Au (space group Im-3m), Sb substituting for Au, 1 in 32 / r²SCAN+rVV10 / substitution energy 0.63 eV
ordered Mg0.2Zn0.8O (space group Immm) / LDA / electron effective mass 0.22 electron masses
In3Ga2Al2P7 (space group R3m), neutral Ga vacancy (site 1 of 2), 42-atom cell, from the pure elements / r²SCAN+D3(BJ)-ATM (remark: doubtful: it includes the strain energy of another functional's geometry) / formation energy 3.86 eV
Sc3La3As2S (space group Cm) / r²SCAN / density of states within about 0.4 eV of the Fermi level 1.001 states/eV per atom / Poisson's ratio (Hill average) 0.256 / longitudinal speed of sound in a polycrystal 4.516 km/s / transverse speed of sound in a polycrystal 2.587 km/s / elastic Debye temperature 289.4 K
RuAl8 (space group I4/mmm) / PET-OMat-S (machine-learned potential) (remark: without LO-TO splitting) / highest zone-center phonon 347 cm⁻¹
Ti3Zr2C4N (space group Immm) / PET-OMat-S (machine-learned potential) / transverse speed of sound in a polycrystal 5.259 km/s / elastic Debye temperature 773.4 K
Al2CuNiCo (space group P3m1) / vdW-DF2 / density of states within about 0.2 eV of the Fermi level 0.606 states/eV per atom
AgRhSr4, (010)-oriented film, about 14 Å thick (on the ordered crystal's own axes), with La for the outermost Sr / HSEsol / density of states within about 0.2 eV of the Fermi level 0.712 states/eV per atom
Ta5Zr3C8 (space group Cm) / r²SCAN / lattice constant a 5.567 Å / lattice constant b 3.214 Å / lattice constant c 21.13 Å
PbGeP2O8 (space group C2/c), neutral Pb antisite on the P site, 48-atom cell / DD-r²SCANH (remark: doubtful) / theoretical widest gap near the Fermi level 3.006 eV
Ni2Co6Fe(110) surface (space group Immm), 9.3 Å film / r²SCAN / work function 4.20 eV
Al4InAsSb4(11-20) surface (space group R3m), 4.3 Å film / PBEsol / surface energy 0.48 J/m²
SnCdCu2SSe3 (space group Cm), Se-site Te (site 2 of 2), 1 in 12 / r²SCAN / substitution energy 0.52 eV
SrPt4Ge2 (space group P42/mnm), neutral Ge vacancy, 28-atom cell, from the pure elements / r²SCAN / formation energy 1.54 eV
thulium, (001)-oriented film, about 8 Å thick, with La for the outermost Tm / PBEsol+U / largest spin moment on one atom 1.180 μB
Ag4Be2SiGeTe8 (space group Amm2) / LDA / density of states within about 0.4 eV of the Fermi level 0.261 states/eV per atom
GaIn3S4Te2 (space group Cm), S-site Cl (site 4 of 4), 1 in 12 / PBEsol / density of states within about 0.4 eV of the Fermi level 0.143 states/eV per atom
CsRb3C4O4 (space group Amm2) / r²SCAN / electron effective mass 0.60 electron masses
BNbO4 (space group F-43m), (110) surface, 5.4 Å film / PBEsol / electron affinity 4.68 eV
Rh5TiAs (space group P4/mmm), Rh-site Ir (11-fold site), 1 in 20 / TM / density of states within about 0.4 eV of the Fermi level 0.781 states/eV per atom
RuLaSbO6 (space group P312), Ru-site Bi, 1 in 6 / HSE06 / substitution energy 1.77 eV
YbCs2BrCl3 (space group Immm) / LAK / volume 36.8 Å³ per atom
CuTiZr (space group P4/nmm) / PET-OMat-S (machine-learned potential) / elastic constant C44 39.85 GPa / Poisson's ratio (Hill average) 0.352 / longitudinal speed of sound in a polycrystal 4.832 km/s / transverse speed of sound in a polycrystal 2.306 km/s / elastic Debye temperature 297.5 K
PH4I (space group P4/nmm), P-site Mo, 1 in 8 / r²SCAN+D3(BJ) (remark: doubtful: the result may have an error that comes from the set-up or the analysis) / largest spin moment on one atom 0.491 μB